Computed values

ordered Mg0.4Hg0.6S (Imm2, no. 44) | SevenNet-l3i5 (machine-learned potential) | lowest optical phonon at the zone centre (negative if imaginary): 25.71 cm⁻¹
Ir20Cr3C6 (Fm-3m, no. 225) | PBE | net magnetic moment: 0.19 μB per atom
PbSi4Ge5 (Imm2, no. 44) | SevenNet-0 (machine-learned potential) | formation energy: 0.10 eV per atom
ZnNiNb3 (I4mm, no. 107) | PBE | density of states within about 0.2 eV of the Fermi level: 0.699 states/eV per atom
NiCuSrAs2 (I-4m2, no. 119), under biaxial strain of +2.25% in the (110) plane | PBEsol | lattice constant a: 4.140 Å | lattice constant c: 10.56 Å | density: 6.607 g/cm³ | mean distance to the nearest neighbour: 2.565 Å | shortest distance from Ni to its first shell of neighbours: 2.407 Å | longest distance from Ni to its first shell of neighbours: 2.407 Å
WC-type VN (P-6m2), +3% uniaxial strain along [1-100], other dimensions held | LDA | density of states within about 0.2 eV of the Fermi level: 0.177 states/eV per atom | energy relative to the unstrained cell: 15.27 meV/atom | uniaxial stress, positive in tension: 19.26 GPa
ZnHg2Cd2Te5 (Imm2, no. 44) | LDA (remark: without LO-TO splitting) | highest zone-center phonon frequency: 189 cm⁻¹
In3Ag2Au (Amm2, no. 38) | WC | density of states within about 0.2 eV of the Fermi level: 0.291 states/eV per atom